Task: estimate the hybrid DFT (HSE06) result for a (001)-oriented NiZnAs surface (space group P4/nmm) (11.0 Å film).
Answer: work function φ 4.34 eV

Task: estimate the BEEF-vdW result for a (100)-oriented Cd<sub>2</sub>Zn<sub>3</sub>S<sub>2</sub>Se<sub>3</sub> surface (space group Imm2) (6.0 Å film).
Answer: conduction band minimum below the vacuum level 4.24 eV

Task: estimate the hybrid DFT (HSE06) result for a (010)-oriented Mg<sub>2</sub>ZnO<sub>3</sub> surface (space group Ama2) (4.0 Å film).
Answer: conduction band minimum below the vacuum level 2.89 eV

Task: estimate the DFT-LDA result for vanadium replacing titanium (6-fold site) in Ti<sub>2</sub>Ni (space group Fd-3m) (1 in 16).
Answer: mean density of states in a window of roughly ±0.4 eV centred on E<sub>F</sub> 1.511 states/eV per atom

Q: What does DFT (PBEsol) give for a (100)-oriented CSi<sub>7</sub> surface (space group C2/m) (3.7 Å film)?
A: The work function φ is 4.78 eV.

Q: What does r2SCAN+rVV10 give for SiSb<sub>2</sub>Te<sub>4</sub> (space group R-3m)?
A: The theoretical direct band gap is 0.256 eV.

Q: What does DFT (PBEsol) give for a (100)-oriented BaMgGa<sub>3</sub> surface (space group I-4m2) (13.5 Å film)?
A: The work function φ is 3.48 eV.

Task: estimate the DFT (PBEsol) result for the (010) surface of NiAs-type IrSn (space group P63/mmc) (10.3 Å film).
Answer: mean density of states in a window of roughly ±0.2 eV centred on E<sub>F</sub> 0.435 states/eV per atom